Computed values

Formula; Symmetry; Case; Method; Remark; Result
Au(100) substrate with a pseudomorphic Fe coating; -; -; RPBE; the same calculation in r2SCAN+rVV10 missed its lab check on wetting; "energy cost per film atom of growing monolayer 1 from strain-free bulk metal (negative when wetting is favoured) 1.08 eV; energy per atom to add ML 2, referenced to strain-free bulk metal -0.12 eV; energy per atom to add ML 3, referenced to strain-free bulk metal 0.00 eV; Δγ = (EML/sub − E_sub − N E_bulk)/A 1.96 J m⁻²; monolayer binding energy per adatom, relative to atoms in vacuum, for the first ML (> 0 if bound) 3.19 eV; energy per atom for the first ML to go subsurface, under the outermost substrate layer -0.90 eV"
amorphous Si3N4 surface with 4.3 NH2 nm⁻² and 4.3 NH nm⁻²; -; reaction N-H* + GeCl4 → N-GeCl3* + HCl, lateral cell area 1.16 nm², under 10 Pa of gas; transition-state theory on optB88-vdW//r2SCAN+rVV10; "r2SCAN+rVV10 missed its lab check on sticking probabilities; includes a surface proton's move; its edge-sharing tetrahedra may be unusually reactive; one patch of a glass that a learned potential made; the adsorbed by-product has given its proton to another atom; the slab has a lower form"; "lg(r_net / s⁻¹) per site, competing pathways excluded, T = 150 °C 3.3; lg(r_net / s⁻¹) per site, competing pathways excluded, T = 250 °C 2.7; lg(r_net / s⁻¹) per site, competing pathways excluded, T = 350 °C 2.1; lg(r_net / s⁻¹) per site, competing pathways excluded, T = 450 °C 1.7"
fourth transition state in the aqueous cleavage of the Si-N bond of Si(NH2)2-NH in the ring Si(NH2)2NH(SiH2NH)2 (a cluster model of silicon nitride) by HF with H3O⁺; -; "3 further explicit waters, etchant at 1 mol/L, its parts already together, associative path; at this point: 2 H transfers"; ωB97M-V/SMD//B3LYP-D4; -; "Wiberg bond order between the central Si and the leaving N 0.58; intrinsic atomic orbital partial charge on the central silicon atom 1.75 e; leaving-nitrogen IAO charge -1.11 e"
Ga,Ta-codoped polar orthorhombic ZrO2 (Pca2₁) with 6.25% Ga and 6.25% Ta on the cation sites; -; zero stress, one Zr28Ga2Ta2O64 special quasirandom structure (SQS); PBEsol; -; "one third of the trace of the static dielectric tensor at fixed strain 27.3; static dielectric constant along the long a axis at fixed strain 22.3; static dielectric constant along b at fixed strain 30.1; clamped static relative permittivity along the polar axis c 29.5"
Si (001) (2×1 phase, H-capped elsewhere); -; "band of the antisymmetric deformation of SiH3 bonded to Ge (mixed with the antisymmetric deformation of SiH3 bonded to Si; 2 modes per cell) at the reacting site after the step Si2H6(g) → SiH3* + SiH3* (at neighbouring atoms of two dimers in one row (bare Si and bare Ge)), lateral cell size 2.4 nm²"; r2SCAN+rVV10; the product may have lower forms; "ν̃_harm of the band's lowest-wavenumber component 929 cm-1; ω_harm (highest mode of the band) 943 cm-1"
atomic F adsorbed on bare amorphous HfO2; -; coverage 0.84 per nm²; r2SCAN+rVV10; one small patch, and a learned potential made the glass; shortest bond length between an F atom of the adsorbate and an Hf atom of the surface 1.91 Å
the gas-phase dissociation SiH2FCl⁺ → SiH2F + Cl⁺; -; -; ωB97M-V//ωB97X-D3(BJ); not checked against measurements; 0 K dissociation energy 6.39 eV
gas-phase reaction BH3 + H2S → BH2(SH) + H2; -; -; r2SCAN-D4//PBE0-D3(BJ); "not checked against measurements; the barrier from the reactants' complex may be much higher"; apparent enthalpy barrier of the single step at 298 K, relative to infinitely separated reactants -15.1 kJ mol⁻¹
reaction TiCl(NH2)(g) + e⁻ → Ti(NH2)⁺(g) + Cl(g) + 2e⁻; -; -; B2GP-PLYP-D3(BJ)//ωB97X-D3(BJ); not checked against measurements; 0 K thermochemical limit for the reaction 11.32 eV
electron-attachment-induced fragmentation of vapor-phase SFBr into SBr⁻ and neutral F; -; -; ωB97M-V//ωB97X-D3(BJ); not checked against measurements; 0 K thermochemical limit for the reaction 0.99 eV
the reaction HCN* → CN* + H* on Ru(0001); -; -; harmonic transition-state theory on r2SCAN+rVV10//rev-vdW-DF2; the same calculation in rev-vdW-DF2 missed its lab check on barriers; "log₁₀ of the forward rate constant kf (s⁻¹) at 200 °C 7.3; log₁₀ of the forward rate constant kf (s⁻¹) at 300 °C 8.5; log₁₀ of the forward rate constant kf (s⁻¹) at 400 °C 9.3; log10 of the backward rate constant in site⁻¹ s⁻¹ at 300 °C and unit coverages 5.4; log10 of the reactive sticking probability at 300 °C 0.0"
water-solvated [Ru(SO4)(H2O)5] complex; -; "octahedral, singlet, ligand bound by 1 sulfuryl O; ligand, in any protonation state: sulfate"; ωB97M-V/SMD//B3LYP-D4 with 12 explicit outer waters; -; net intrinsic atomic orbital charge of the outer-sphere water molecules 0.15 e
loss of Cl⁺ from gas-phase (SiCl3)2O⁺ leaving neutral SiCl3OSiCl2; -; parent molecule: hexachlorodisiloxane; ωB97M-V//ωB97X-D3(BJ); not checked against measurements; 0 K dissociation energy 7.00 eV
wurtzite AlN with Zn on 8.33% of the cation sites and Ti on 8.33% of the cation sites; -; (0001) film at +3% biaxial strain, one quasi-random Al40Zn4Ti4N48 cell; r2SCAN+rVV10; this method missed its lab check; piezoelectric coupling coefficient kt^2 18.9 %
monoclinic (P21/c) HfO2 with La on 3.12% of the cation sites and Ta on 3.12% of the cation sites; -; stress-free, one quasi-random Hf30LaTaO64 cell; HSE06; not checked against measurements; "short lattice constant of the pseudocubic cell 5.145 Å; intermediate-length cell edge in the pseudocubic setting 5.187 Å; longest pseudocubic lattice constant 5.317 Å"
amorphous InGaZnO4 of low density (4.75 g/cm³); -; "13 O atoms (those within 4 Å of the defect) at an O vacancy holding one H (charge +1; as H on metal; the missing O was bonded to 3 In; nearest metals In at 1.9 Å, In at 2.1 Å, In at 2.1 Å, Zn at 3.2 Å and Zn at 3.4 Å)"; r²SCAN; "not checked against measurements; a learned potential made the glass; without the cell's charged background, about 0.2 eV higher per unit of positive charge"; mean initial-state ΔEB(O 1s) relative to the same atoms with no defect 0.18 eV
Al2Ti; Cmmm; interstitial Ti (Ti_i), hollow-site interstitial rather than dumbbell, minimum-energy such site found, lattice a < b; PBEsol + dilute-defect thermodynamics; not checked against measurements; "Arrhenius formation energy at 300 °C at exact stoichiometry 4.22 eV; apparent defect formation energy at 300 °C, 0.2 at.% excess Al 4.97 eV; apparent defect formation energy at 300 °C, 0.2 at.% excess Ti 3.48 eV"
Al3Sc (scandium trialuminide); Pm-3m; Mo replacing Sc at the coherent twin interface with (111) twin plane, mirror twin; r2SCAN (VASP); -; V_rel (far from the fault) -10.1 Å³
amorphous 1:1:2 indium-gallium-zinc oxide; -; "In atom (bonded to 5 O; 3.82 Å from the defect) at interstitial H (charge +1; as a hydroxyl; nearest metals Ga at 2.3 Å, Zn at 2.4 Å, Ga at 2.7 Å, Zn at 2.9 Å and Ga at 3.6 Å)"; r²SCAN; "such values missed their lab check, which had only other elements; a learned potential made the glass"; "¹¹⁵In quadrupolar coupling constant C_Q -313 MHz; quadrupole asymmetry parameter η 0.36"
the reaction HCl* + O* → OH* + Cl* on Si-terminated C54-TiSi2(111); -; -; optB88-vdW//rev-vdW-DF2; not checked against measurements; energy change of the surface reaction, each species adsorbed on its own -0.46 eV
Ag2BiO3; Pnna; r²SCAN geometry, a < b < c setting; r²SCAN; its Fermi surface is small, so slight doping could change this greatly; G/A (ballistic) across (111) 0.0439 ×10¹⁵ S/m²
unsupported ultrathin film of rutile-phase TiO2 (P42/mnm) consisting of 6 cation planes parallel to (101); -; cell: 2×1, cell area: 50 Å², H2O uptake: 3 per face per cell; one-shot HSE06 on r2SCAN+rVV10 orbitals and geometries; "this method missed its lab check; sensitive to the arrangement of H; the k-mesh can miss a band edge"; "depth of the bulk valence band maximum below the higher of the two surface vacuum levels 6.93 eV; ionisation energy from the bulk band edge (face with the lower vacuum level) 6.86 eV"
reaction Al(CH3)* → Al* + CH3* on Al-terminated RuAl(100); -; -; optB88-vdW//rev-vdW-DF2; this method puts whole depositions too far uphill; energy change of the surface reaction, each species adsorbed on its own -0.28 eV
gas-phase dissociation Mg(OEt)2 → Mg(OEt) + OEt; -; -; ωB97M-V//ωB97X-D3(BJ); "not checked against measurements; a structure keeps a stray imaginary mode"; bond dissociation energy at 0 K 4.02 eV